DFT results

crystal; system; method; average distance between the defect C and its 3 neighbouring Si atoms in a supercell of 64 lattice sites sampled at a single k-point [angstrom]
diamond cubic elemental silicon; C_Si–Sb_Si, charge 0, C3v symmetry; PBEsol at r²SCAN's lattice; 1.971